Calculated properties

Compound; Symmetry; Method; Result
tetragonal Ni12 Pt3 Zn1; P4/mmm; DFT-r2SCAN; "nearest neighbours (Ni–Ni) 2.49 Å; nearest neighbours (Ni–Zn) 2.49 Å; nearest neighbours (Ni–Pt) 2.55 Å"
orthorhombic F1 S1 Y1; Pnma; DFT-r2SCAN; "nearest neighbours (Y–F) 2.28 Å; nearest neighbours (Y–S) 2.70 Å"
orthorhombic Ga2 Ni5 Pd1; Pbam; DFT-r2SCAN; "nearest neighbours (Ni–Ga) 2.47 Å; nearest neighbours (Ni–Ni) 2.49 Å; nearest neighbours (Ni–Pd) 2.56 Å"
orthorhombic Ba2 F2 Se1; Fddd; r2SCAN+rVV10; "nearest neighbours (Ba–F) 2.57 Å; nearest neighbours (Ba–Se) 3.21 Å"
tetragonal As1 Sb4 Y5; I4/mmm; r2SCAN+rVV10; "nearest neighbours (Y–As) 2.90 Å; nearest neighbours (Y–Sb) 3.03 Å"
Zr2MoPd; P4/mmm; DFT-r2SCAN; "nearest neighbours (Zr–Mo) 2.85 Å; nearest neighbours (Zr–Pd) 2.92 Å"
tetragonal Mn3 Ni12 V1; P4/mmm; DFT-r2SCAN; "nearest neighbours (Ni–Ni) 2.46 Å; nearest neighbours (V–Ni) 2.46 Å; nearest neighbours (Mn–Ni) 2.49 Å"
monoclinic B1 Na3 O7 P1 V1; P21/m; r2SCAN+U; "nearest neighbours (B–O) 1.33 Å; nearest neighbours (P–O) 1.53 Å; nearest neighbours (V–O) 1.93 Å; nearest neighbours (Na–O) 2.23 Å"
monoclinic As5 La1; P21/m; DFT-r2SCAN; "nearest neighbours (As–As) 2.43 Å; nearest neighbours (La–As) 3.02 Å"
K3InI4; Cmmm; r2SCAN+rVV10; "nearest neighbours (In–I) 3.49 Å; nearest neighbours (K–I) 3.49 Å"
Cs3KCo2Br8; P-3m1; r2SCAN+U+rVV10; "nearest neighbours (Co–Br) 2.36 Å; nearest neighbours (K–Br) 3.07 Å; nearest neighbours (Cs–Br) 3.44 Å"
cubic Ho1 Ir2; Fd-3m; DFT-r2SCAN; "nearest neighbours (Ir–Ir) 2.65 Å; nearest neighbours (Ho–Ir) 3.11 Å"